Simulation summary

RPBE gives O at the asymmetric Σ75 52.2° GB with planes (3 4̄ 0)/(2 1̄1 10) in face-centred cubic Ir (lowest-energy decoration found, 3.61 solute atoms per nm²) (remark: not checked against measurements; the solute changed the boundary's structure) a segregation energy from its most stable site in bulk Ir (negative if bound) (mean per solute atom) of -2.18 eV.